Calculated properties

When Sc16MgAl47 (space group I4/mmm) is calculated with r2SCAN meta-GGA, the shear modulus is 81 GPa and the Young's modulus is 188 GPa.

When ScTaO4 (space group Cmmm) is calculated with r2SCAN meta-GGA, the shear modulus is 102 GPa and the Young's modulus is 263 GPa.

When K2NiF4-type Sr2VO4 is calculated with r2SCAN meta-GGA, the shear modulus is 78 GPa and the Young's modulus is 200 GPa.

When Sc3Bi2Se (space group Fddd) is calculated with r2SCAN+rVV10, the shear modulus is 43 GPa and the Young's modulus is 107 GPa.

We ran r2SCAN meta-GGA on LiMg6ScO8 (space group Fm-3m) and found that its shear modulus is 117 GPa and its Young's modulus is 281 GPa.

When SrMg2Au (space group Cmcm) is calculated with r2SCAN meta-GGA, the shear modulus is 21 GPa and the Young's modulus is 53 GPa.

When Rb2Zr3Te6 (space group C2/m) is calculated with r2SCAN+rVV10, the shear modulus is 17 GPa and the Young's modulus is 44 GPa.

When Hf3TiN2 (space group Pm) is calculated with r2SCAN meta-GGA, the shear modulus is 108 GPa and the Young's modulus is 274 GPa.

We ran r2SCAN meta-GGA on Ti3CuS (space group Cmcm) and found that its shear modulus is 46 GPa and its Young's modulus is 123 GPa.

We ran r2SCAN+rVV10 on CdZn4Te4Se (space group Imm2) and found that its shear modulus is 23 GPa and its Young's modulus is 60 GPa.

When Co3Te8 (space group R-3) is calculated with r2SCAN meta-GGA, the shear modulus is 44 GPa and the Young's modulus is 104 GPa.

When IrSb6O12 (space group R-3) is calculated with r2SCAN meta-GGA, the shear modulus is 14 GPa and the Young's modulus is 35 GPa.

We ran r2SCAN+U on Li2NiW2O8 (space group P-1) and found that its shear modulus is 68 GPa and its Young's modulus is 172 GPa.

We ran r2SCAN meta-GGA on Zr4Ga3C6 (space group P63/mmc) and found that its shear modulus is 152 GPa and its Young's modulus is 363 GPa.

When half-Heusler MgNiSb is calculated with r2SCAN meta-GGA, the shear modulus is 49 GPa and the Young's modulus is 126 GPa.

We ran r2SCAN meta-GGA on CaZr2Rh3 (space group P4/mmm) and found that its shear modulus is 44 GPa and its Young's modulus is 117 GPa.

When MgRu5Ga6 (space group Immm) is calculated with r2SCAN meta-GGA, the shear modulus is 90 GPa and the Young's modulus is 233 GPa.

We ran DFT (PBEsol) on AlSn15O32 (space group Fmmm) and found that its shear modulus is 89 GPa and its Young's modulus is 231 GPa.

When BaMg2GaSi (space group I4mm) is calculated with r2SCAN meta-GGA, the shear modulus is 38 GPa and the Young's modulus is 90 GPa.

When Li2SrSiO4 (space group P3121) is calculated with r2SCAN meta-GGA, the shear modulus is 62 GPa and the Young's modulus is 152 GPa.

When Ca3Rh7B2 (space group R-3m) is calculated with r2SCAN meta-GGA, the shear modulus is 57 GPa and the Young's modulus is 150 GPa.

When LiZr8Nb7C16 (space group P-1) is calculated with r2SCAN meta-GGA, the shear modulus is 185 GPa and the Young's modulus is 447 GPa.

When Mg4HgS5 (space group Cmc21) is calculated with r2SCAN meta-GGA, the shear modulus is 20 GPa and the Young's modulus is 53 GPa.

We ran r2SCAN meta-GGA on RbNb6S8 (space group P-3) and found that its shear modulus is 64 GPa and its Young's modulus is 158 GPa.

When ZrNbNi6 (space group P-6m2) is calculated with r2SCAN meta-GGA, the shear modulus is 86 GPa and the Young's modulus is 227 GPa.

When Bi3Ta12MoO36 (space group P1) is calculated with r2SCAN meta-GGA, the shear modulus is 74 GPa and the Young's modulus is 176 GPa.

When BaSrO2 (space group I41/amd) is calculated with r2SCAN meta-GGA, the shear modulus is 45 GPa and the Young's modulus is 114 GPa.

We ran r2SCAN meta-GGA on In2GeSe4 (space group C2/m) and found that its shear modulus is 23 GPa and its Young's modulus is 59 GPa.

We ran r2SCAN meta-GGA on Ti6Al7 (space group R-3m) and found that its shear modulus is 97 GPa and its Young's modulus is 227 GPa.

We ran r2SCAN meta-GGA on CeCo3Cu2 (space group P6/mmm) and found that its shear modulus is 55 GPa and its Young's modulus is 145 GPa.

We ran r2SCAN meta-GGA on GaTiTaO6 (space group P42nm) and found that its shear modulus is 116 GPa and its Young's modulus is 298 GPa.

When La3InTe6 (space group P21212) is calculated with r2SCAN meta-GGA, the shear modulus is 23 GPa and the Young's modulus is 59 GPa.